{"compound": "AgGa2S3I", "space_group": "Cm, monoclinic", "method": "r2SCAN with spin-orbit coupling", "Rashba coefficient of the conduction edge in r2SCAN [eV Å]": 0.14, "share of the conduction edge's spins on one axis in r2SCAN [%]": 71, "overall share of the conduction edge's spins on one axis in r2SCAN [%]": 71, "valley splitting of the valence edge in r2SCAN [meV]": 0.000}